## 3C-SiC (F-43m), B on C's site next to B on Si's site, 3C polytype, charge -1, C3v symmetry, atom: the defect's B nearest to Si, with 3 Si and 1 B as neighbours
r2SCAN meta-GGA results
highest local vibrational mode (LVM) frequency with only this atom allowed to move: 776 cm-1
ν̃_E (intermediate-stiffness axis, all other atoms fixed): 774 cm-1
lowest vibrational wavenumber from the single-atom partial Hessian (all other atoms frozen): 539 cm-1

## single Co atom adsorbed on the Cu(111) surface at 1/4 ML C coverage
r2SCAN+rVV10 results
remark: the adatom is metastable, as it's lower once it enters or rearranges the surface; functionals disagree on its spin; the added element's arrangement is assumed
closest C separation at the energetically most favourable adsorption site: 1.73 Å
adatom z coordinate at its ground-state site, with the clean surface's topmost atom at z = 0: 0.79 Å
Bader charge in the most favourable adsorption site: 0.57 e
unsigned Hirshfeld spin moment of the adatom in its ground-state adsorption site: 1.21 μ_B